First-principles data

compound  system  theory  absolute HOMO level on the vacuum scale, atom side [eV]  lowest unoccupied molecular orbital (LUMO) energy with respect to the vacuum on the atom's side of the sheet [eV]
lone calcium atom on a free-standing one-layer 1H-WSe$_{2}$ membrane with one missing Se atom in the top face  relaxed adsorption geometry, approach from above, periodic sheet of 80 atoms  HSE06+rVV10 on r²SCAN+rVV10 geometries  -4.62  -3.36